First-principles data

AlB<sub>5</sub>N<sub>3</sub>P<sub>3</sub> [No. 38] | PBEsol+D3 | average electron effective mass: 0.19 m₀
yttrium aluminum nitride YAlN<sub>2</sub> [No. 5] | PBEsol | average electron effective mass: 0.66 m₀